Calculated properties

According to PBEsol, a (001) slab of Nb₂SnO₆ [C2/c] (8.3 Å film) has a surface formation energy of 0.73 J/m2. At the vdW-DF-cx level, a (110) slab of PdMoHf₂ [P4/mmm] (9.3 Å film) (remark: doubtful: it includes the strain energy of another functional's geometry) shows a surface formation energy of 2.50 J/m2. According to PBEsol+D3(BJ), the (101) surface of Mg5Zn4Al4 [I4/m] (3.8 Å film) (remark: doubtful: it includes the strain energy of another functional's geometry) has a surface formation energy of 1.32 J/m2. According to r²SCAN, the (010) surface of Zn3STe2 [Imm2] (12.4 Å film) has a surface formation energy of 0.29 J/m2. According to r2SCAN+SOC, the (11-20) surface of Ag3Cu [R-3m] (12.7 Å film) (remark: doubtful: it includes the strain energy of another functional's geometry) has a surface formation energy of 1.10 J/m2. According to r2SCAN+SOC, a (001) slab of TiZrGe [I4/mmm] (22.3 Å film) has a surface formation energy of 1.72 J/m2. At the EAM (force field) level, a (110) slab of WTa [Fd-3m] (9.1 Å film) shows a surface formation energy of 2.29 J/m2. At the HSE06 level, a (100) slab of V₇Ge [I4/mmm] (10.5 Å film) (remark: doubtful: it includes the strain energy of another functional's geometry) shows a surface formation energy of 2.64 J/m2. According to MS1, a (101) slab of GaKPo₂ [I4/mcm] (8.2 Å film) (remark: doubtful: it includes the strain energy of another functional's geometry) has a surface formation energy of 0.25 J/m2. At the PBEsol level, a (100) slab of Ni₇As₂Te [I4/mmm] (7.6 Å film) shows a surface formation energy of 0.92 J/m2. At the r²SCAN level, a (10-10) slab of MoTaAs₂ [P-3m1] (8.6 Å film) shows a surface formation energy of 1.50 J/m2. At the LDA level, a (010) slab of AlGa₃InP₅ [Cm] (3.9 Å film) (remark: doubtful: it includes the strain energy of another functional's geometry) shows a surface formation energy of 0.78 J/m2.